Calculations on LaAg2Al3 (P6/mmm) (on the lattice of LaPd2Al3) with DFT-PBEsol yield a density of states within about 0.2 eV of the Fermi level of 0.276 states/eV per atom.